Simulation summary

formula & symmetry & measured & theory & result \\
\hline
Cu2GaBS4 & I-4 & - & r2SCAN+rVV10 & density 4.34 g/cm³; energy above competing phases 9 meV/atom; cohesive energy 4.30 eV/atom \\
orthorhombic Zr$_{3}$Fe$_{4}$Sn$_{4}$ & Pnma, no. 62 & - & r²SCAN & density 8.11 g/cm³; energy above competing phases 61 meV/atom; cohesive energy 4.71 eV/atom; states at Fermi level 0.46 per eV per atom \\
monoclinic NH$_{4}$HCO$_{2}$ & Pc, no. 7 & - & r2SCAN+rVV10 & density 1.39 g/cm³; energy above competing phases 56 meV/atom; cohesive energy 4.07 eV/atom \\
NiZn3 & I4/mmm & - & r²SCAN & density 8.42 g/cm³; energy above competing phases 33 meV/atom; cohesive energy 2.44 eV/atom; states at Fermi level 0.26 per eV per atom \\
orthorhombic (SOF$_{3}$)(AsF$_{6}$) & Pnma, no. 62 & - & r2SCAN+rVV10 & density 3.09 g/cm³; energy above competing phases 24 meV/atom; cohesive energy 3.43 eV/atom \\
tetragonal Cu$_{2}$CoGeSe$_{4}$ & I-4, no. 82 & Cu2CoGeSe4 (tetragonal, I-42m): density 5.55 g/cm³ & r²SCAN & density 5.60 g/cm³; energy above competing phases 0 meV/atom; cohesive energy 3.64 eV/atom \\
FePSe & P21/c & density 6.2 g/cm³ (arsenopyrite type, 298 K, X-ray density) & r²SCAN & density 6.31 g/cm³; energy above competing phases 3 meV/atom; cohesive energy 3.91 eV/atom \\
monoclinic Ca$_{2}$Pt$_{2}$Ge & C2/c, no. 15 & - & r²SCAN & density 8.57 g/cm³; energy above competing phases -23 meV/atom; cohesive energy 4.91 eV/atom; states at Fermi level 0.46 per eV per atom \\